Compound; Space group; System; Theory; Remark; Result
unpassivated InP(110) surface; -; "etch step *PH2 + *PH → *P + PH3(g) (PH3 forming from PH2 and a neighbouring PH; once the site has reacted with 3 HBr), 1.47 nm² surface cell"; HSE06-D3(BJ)//r2SCAN+rVV10; "not checked against measurements; a higher saddle may lie on the way; the initial surface may have a lower form; the reference surface relaxed to a lower form; the saddle covers only a later part of the step"; activation barrier 0.96 eV
hafnium zirconate; Pc; W-La pair (W_Hf–La_Zr), polar orthorhombic phase, Hf and Zr in alternate (001) planes, charge -3, spin 1, about C1 symmetry, nucleus: Zr with 7 O at 2.06 to 2.22 Å, 3.46 Å from the atom with the most spin; r2SCAN on HSE06 geometries; -; Voronoi spin population of the atom 0.010 electrons
hexagonal hafnium diboride; P6/mmm; substitutional Ag on the Hf site; RPBE on r2SCAN geometries; "not checked against measurements; may not be converged with the cell's size"; dissolution energy of Ag with elemental bulk Ag and Hf as reference states 5.71 eV
a-InGaZnO (In:Ga:Zn = 1:3:6); -; "Zn atom (bonded to 4 O; to 5 O without the defect; 2.63 Å from the defect) at interstitial H (charge -1; as a hydroxyl; nearest metals Zn at 2.3 Å, Zn at 2.3 Å, Zn at 2.6 Å, Zn at 2.7 Å and In at 2.8 Å)"; DFT (r2SCAN); "such values missed their lab check; a learned potential made the glass; metals trap two of the electrons, and in HSE06 such forms are almost never as stable as charge +1"; "⁶⁷Zn quadrupolar coupling constant C_Q 20.2 MHz; EFG tensor asymmetry 0.28"
rutile titanium(IV) oxide; -; substitutional Cr on the Ti site, charge -1, spin 3/2, about D2h symmetry, nucleus: Ti with 6 O at 1.93 to 2.02 Å, 3.54 Å from the atom with the most spin, mean of 4 alike; hybrid DFT (HSE06); -; "Voronoi spin population of the atom 0.009 electrons; s-orbital spin population in the atom's PAW sphere 0.001 electrons; atomic d spin population ρ_d (PAW sphere) 0.009 electrons"
product complex of the gas-phase ligand exchange Hf(N(CH3)2)3Cp + AlCl3 → Hf(N(CH3)2)2CpCl + Al(N(CH3)2)Cl2; -; S = 0; PW6B95-D3(BJ)//ωB97X-D3(BJ); not checked against measurements; ΔH(298 K) relative to separated reactants -254.6 kJ/mol
single tin atom on the (0001) face of osmium; -; -; transition-state theory on PBEsol with r2SCAN+rVV10's prefactor; "the same calculation in r2SCAN+rVV10 missed its lab check on barriers; only a scale, as the barrier is under 3 kT"; "adatom hop rate per path along the easy diffusion direction at 250 °C 1e+11 s⁻¹; adatom hop rate per path along the easy diffusion direction at 400 °C 1.9e+11 s⁻¹"
aqueous oxidation of the Si-Sb bond of Si(OH)3-SbH2 (a cluster model of antimony-doped silicon) by peracetic acid; -; 3 additional explicit water molecules, 1 M etchant, single-step oxidation; r2SCAN-D4/SMD//B3LYP-D4; this method missed its lab check; "complexation free energy at 25 °C (reactant complex minus separated reactants) 16.6 kJ/mol; transition-state Gibbs free energy relative to separated reactants, Si-O and Sb-O formation, Si-Sb and O-O cleavage and H transfer at 25 °C 55.3 kJ/mol; ΔG(separated reactants → product complex) at 25 °C -414.3 kJ/mol"
Si(111)(2×2) + 5.2 Br/nm², adsorbed on the bare adatom–rest-atom surface; -; 1.53 nm² surface cell; HSE06//r2SCAN+rVV10; "a rebuilt layer, which a real surface needn't reach; r2SCAN+rVV10 missed its lab check on level shifts"; vacuum potential energy step change from the unmodified surface, relative to the deep-slab potential 0.58 eV
non-crystalline In-Zn oxide of metal composition In:Zn = 2:1; -; O atom (bonded to 3 In and 1 Zn at 2.05 to 2.36 Å), sample 5, generated by quenching, no defect introduced; LAK on r2SCAN geometries; "such values missed their lab check; a learned potential made the glass"; nuclear quadrupole coupling constant C_Q of ¹⁷O -2.04 MHz
cubic scandium trialuminide; Pm3̄m; random substitution of scandium by titanium, 23% of Sc sites, equivalent to 5.8 per 100 total lattice sites; r2SCAN on PBEsol geometries; -; "estimated relative weight of Sc states in the Fermi-level PDOS 47 %; estimated relative weight of Al states in the Fermi-level PDOS 26 %; estimated relative weight of Ti states in the Fermi-level PDOS 27 %"
AsH3 adsorbed on hydroxylated bixbyite In2O3(111), with 3.4 bridging OH per nm²; -; coverage 0.56 per nm², reacted: split into AsH2 (on O) and H (on O), 1 As-H bond opened; rev-vdW-DF2//r2SCAN+rVV10; "not checked against measurements; electrons probably enter the slab's conduction band, so it's sensitive to the cell and method; other products may be lower"; energy of reactive adsorption from the gas phase, negative for exothermic adsorption -0.84 eV
Ru substituting for Ni at the Σ3 (111)[11̄0] symmetric tilt grain boundary in CsCl-type NiAl; -; solute coverage of 3.52 nm⁻²; r2SCAN + Landauer transport; "this method missed its lab check on pure metals' clean boundaries; may not be converged"; "additional specific resistance due to the solute 0.204 fΩ m²; RA product 0.903 fΩ m²; electron reflection coefficient R (mean) 49.4 %; ballistic Landauer conductance per unit area 0.5470 ×10¹⁵ S/m²"
an extra Rh atom in organosilicate glass (SiCOH) with CH2 as a quarter of its bridges; -; mean over cells' lowest sites; DFT (r2SCAN); "not checked against measurements; the glass is a bond-switching model; inside a band"; "trap level E_t − E_v (2+/3+) -1.20 eV; trap level E_t − E_v (1+/2+) -0.08 eV"
OH-terminated α-cristobalite SiO₂(101) with 4.9 OH nm⁻² as single silanols; -; "reaction O-AlMe2* + H2O2 → O-AlMe(OOH)* + CH4 (co-reactant's ligand exchange; following O-H* + AlMe3 → O-AlMe2* + CH4; the grafted Al is bonded to one O and one OH of the surface), 1.63 nm² supercell"; transition-state theory on RPBE//r2SCAN+rVV10; r2SCAN+rVV10 missed its lab check on barriers; "log10(k/s⁻¹) from the adsorbed state at 300 °C 6.9; log10(k/s⁻¹) from the adsorbed state at 400 °C 7.7"
clean (100) surface of germanium with p(2×2) ordering of buckled dimers; -; intact adsorbed MgCp2, coverage 0.78 × 10¹⁴ cm⁻²; r2SCAN on r2SCAN+rVV10 geometries; partly dissociated, with a bond stretched by over 18%; vacuum level with the adsorbate relative to that of the adsorbate-free surface -0.49 eV
the gas-phase reaction Mo(N(CH3)2)4 + cyclo[OSiH2OSiH2] → Mo(OSiH2OSiH2N(CH3)2)(N(CH3)2)3; -; "second reactant: a molecular model of a siloxane ring of two Si; surface modeled: silica"; PBE0-D3(BJ)//ωB97X-D3(BJ); not checked against measurements; molar reaction enthalpy Δ_rH at T = 298 K -130.4 kJ/mol
free-standing 1T-SnS₂ ML with NO in place of one S atom; -; -; r2SCAN+rVV10; such values missed their lab check; "trap level E_t − E_v (1-/0) 1.42 eV; trap depth E_c − E_t (1-/0) 0.54 eV; Fermi-level position of the 0/-1 charge-state transition, with the vacuum level as zero -5.70 eV"
HO₂⁻ oxidation of the Si-Si bond in SiH₃-SiH₃, a cluster model of silicon, in water; -; 4 additional explicit water molecules, 1 M etchant, stepwise oxidation; PBE0-D3(BJ)/SMD//B3LYP-D4; "this method missed its lab check; the change with temperature is unreliable"; lg(k/s⁻¹) per bond from Eyring theory at 80 °C and c(etchant) = 1 mol/L 4.1
gas-phase abstraction Ti(CH3CH(CH3)O)4 + OH → Ti(CH3CH(CH2)O)(CH3CH(CH3)O)3 + H2O; -; -; r2SCAN-D4//ωB97X-D3(BJ); the same calculation in ωB97M-V missed its lab check on transition metals' reaction enthalpies; molar reaction enthalpy Δ_rH at T = 298 K -70.2 kJ/mol
gas-phase protolysis Pt(CH3O)(CH3)(cod) + CH3OH → Pt(CH3O)2(cod) + CH4; -; cod: 1,5-cyclooctadiene; PBE0-D3(BJ)//ωB97X-D3(BJ); the same calculation in ωB97M-V missed its lab check on activation energies; enthalpy of activation at 298 K (singlet pathway, from separated reactants) 150.8 kJ/mol
Si–Ge bond oxidation in Si(OH)₂F-GeH₃ (SiGe model cluster) by aqueous HO₂⁻; -; 3 additional explicit water molecules, 1 M etchant, stepwise oxidation; ωB97M-V/SMD//B3LYP-D4; this method missed its lab check; "ΔE_elec of the reactant complex vs. separated reactants -86.0 kJ/mol; electronic energy of the adduct intermediate relative to the separated reactants -96.9 kJ/mol; TS2 electronic energy relative to separated reactants (Ge-O forms, Si-Ge breaks, O-O breaks) -63.2 kJ/mol; relative electronic energy of the product complex (separated reactants set to zero) -556.3 kJ/mol"
bare (1̄11)-oriented monoclinic HfO₂ surface; -; one impact of a neutral 50 eV Xe atom, normal incidence, aimed 0.1 Å from the highest Hf atom, on a line passing 1.69 Å from O at the top and 0.10 Å from Hf 0.9 Å below the top, slab at 0 K, depth measured below the host's highest atom, negative above it; r2SCAN molecular dynamics; one trajectory, not a mean; "distance from the projectile to the nearest atom at 1.3 fs 4.19 Å; distance from the projectile to the nearest atom at 8.9 fs 3.61 Å; distance from the projectile to the nearest atom at 16.5 fs 3.05 Å; distance from the projectile to the nearest atom at 24.1 fs 2.57 Å; distance from the projectile to the nearest atom at 31.9 fs 2.15 Å; distance from the projectile to the nearest atom at 41.3 fs 1.69 Å"
SnF₄(s); I4/mmm; etch reaction SnF4(s) + N2H4(g) → SnF4(N2H4)(g); r2SCAN+rVV10; -; overall reaction energy per atom removed 0.65 eV